Calculations on RuSbS (P21/c) with r2SCAN yield a highest mode slope of 4.7 cm-1/GPa, a highest mode Gruneisen parameter of 1.64, a least Gruneisen parameter of modes from 50 cm-1 of 0.6 and a bulk modulus of 143 GPa. With r2SCAN, we obtain for ferroelectric Bi2Nb2O9Sr a highest mode slope of 6.3 cm-1/GPa, a highest mode Gruneisen parameter of 0.51 and a bulk modulus of 71 GPa. Calculations on rock-salt LaP with r2SCAN+rVV10 yield a highest mode slope of 3.9 cm-1/GPa, a highest mode Gruneisen parameter of 1.90, a least Gruneisen parameter of modes from 50 cm-1 of 1.9 and a bulk modulus of 78 GPa. Measurements on it find a bulk modulus of 67 GPa. Calculations on B2Ba2Mg2O10Te (Cmce) with r2SCAN yield a highest mode slope of 7.5 cm-1/GPa, a highest mode Gruneisen parameter of 0.60, a least Gruneisen parameter of modes from 50 cm-1 of -0.2 and a bulk modulus of 108 GPa. Calculations on Al16Pd7Sc6 (Fm-3m) with r2SCAN yield a highest mode slope of 4.8 cm-1/GPa, a highest mode Gruneisen parameter of 1.60, a least Gruneisen parameter of modes from 50 cm-1 of 1.2 and a bulk modulus of 123 GPa. Calculations on Cu2ZnSiSe4 (Pmn21) with r2SCAN yield a highest mode slope of 6.1 cm-1/GPa, a highest mode Gruneisen parameter of 1.05, a least Gruneisen parameter of modes from 50 cm-1 of -1.3 and a bulk modulus of 71 GPa. With r2SCAN+U, we obtain for Ba2CoO4 (Pnma) a highest mode slope of 7.7 cm-1/GPa, a highest mode Gruneisen parameter of 0.69, a least Gruneisen parameter of modes from 50 cm-1 of -0.07 and a bulk modulus of 65 GPa. With r2SCAN+rVV10, we obtain for Dy6FeSb2 (P-62m) a highest mode slope of 2.4 cm-1/GPa, a highest mode Gruneisen parameter of 0.74, a least Gruneisen parameter of modes from 50 cm-1 of 0.5 and a bulk modulus of 65 GPa. Calculations on In7AlSb8 (F-43m) with r2SCAN+rVV10 yield a highest mode slope of 8.9 cm-1/GPa, a highest mode Gruneisen parameter of 1.47, a least Gruneisen parameter of modes from 50 cm-1 of 0.5 and a bulk modulus of 47 GPa. Calculations on BiSbTe3 (P2/m) with r2SCAN+rVV10 yield a highest mode slope of 2.1 cm-1/GPa, a highest mode Gruneisen parameter of 0.40, a least Gruneisen parameter of modes from 50 cm-1 of 0.2 and a bulk modulus of 28 GPa. With r2SCAN+rVV10, we obtain for PdGeS3 (C2/m) a highest mode slope of 4.0 cm-1/GPa, a highest mode Gruneisen parameter of 0.22, a least Gruneisen parameter of modes from 50 cm-1 of -0.1 and a bulk modulus of 23 GPa. With r2SCAN, we obtain for ScHf4N5 (I4/m) a highest mode slope of 3.5 cm-1/GPa, a highest mode Gruneisen parameter of 1.79, a least Gruneisen parameter of modes from 50 cm-1 of 1.08 and a bulk modulus of 269 GPa.